Simulation summary

hybrid DFT (HSE06) gives a Ti-for-In substitution in InGaAl2O6 in R-3, #148 (1 in 4) (remark: doubtful: it includes the strain energy of another functional's geometry) a substitution energy of -3.82 eV.
DFT-PBEsol predicts that CaZn2Al2 in P4/nmm, #129 has a formation energy of -0.26 eV/atom.
DFT-PBEsol predicts that Fe3As in P6_3/mmc, #194 has a density of states within about 0.2 eV of the Fermi level of 0.982 states/eV per atom, a spin polarisation near the Fermi level of -19.24 %, a shear modulus (Hill average) of 41.21 GPa, a Young's modulus (Hill average) of 113.2 GPa, an elastic constant C11 of 231.7 GPa and an elastic constant C12 of 125.8 GPa.
rVV10 predicts that a 2D sheet of NiTe in R3m, #160 (2 layers) has a work function of 4.73 eV.
MVS predicts that Pt3Sb2 in Ibam, #72 has a density of states within about 0.2 eV of the Fermi level of 0.310 states/eV per atom.
HISS gives Fr2TaOCl5 in I4mm, #107 a calculated widest gap near the Fermi level of 4.863 eV and a calculated gap between filled and empty levels of 4.863 eV.
SOGGA predicts that a (100)-oriented Au5Ag surface in Cmmm, #65 (12.4 Å film) has a work function of 4.95 eV.
DFT (r2SCAN) predicts that HfZr3NbN5 in I4mm, #107 has a formation energy of -1.77 eV/atom.
MS2 gives Fe2Co3Cu3 in P-4m2 a density of states within about 0.4 eV of the Fermi level of 0.570 states/eV per atom, a spin polarisation near the Fermi level of -48.09 % and a largest spin moment on one atom of 2.794 μB.
PET-MAD-S 1.6+D3(BJ) (machine-learned potential) gives GaVO4 in C2/m, #12 a volume of 11.3 Å³/atom.
SOGGA gives a neutral Bi-site vacancy in CaRuBi2O8 in P2/m, #10 (24-atom cell) a density of states within about 0.4 eV of the Fermi level of 0.339 states/eV per atom.
DFT (r2SCAN) gives a neutral Al vacancy (site 2 of 4) in Ga2Al2N3As in P1 (32-atom cell) a density of states within about 0.4 eV of the Fermi level of 0.049 states/eV per atom.